Within transition-state theory on HSE06-D3(BJ)//r2SCAN+rVV10, the reaction [C11H19O2]* + MoO2Cl2 → Cl* + [C11H19O2]MoO2Cl at a full inhibitor layer of 2,2,6,6-tetramethyl-3,5-heptanedione (enol) (bound by Hthd + NH2* → C11H19O2* + NH3; 1.7 per nm²), less one molecule per cell, on a-Si3N4 with 4.3 NH2/nm² and 4.3 NH/nm² (10 Pa gas pressure, 1.16 nm² cell) (remark: not checked against measurements; its edge-sharing tetrahedra may be unusually reactive; one patch of a glass that a learned potential made; the reference layer relaxed to a lower form; the slab has a lower form; with estimated vibrations) is found to have a log₁₀ of the net reaction rate per surface site (s⁻¹) at 250 °C, side reactions ignored of -17.4, a log₁₀ of the net reaction rate per surface site (s⁻¹) at 400 °C, side reactions ignored of -13.4 and a log₁₀ of the net reaction rate per surface site (s⁻¹) at 550 °C, side reactions ignored of -11.0.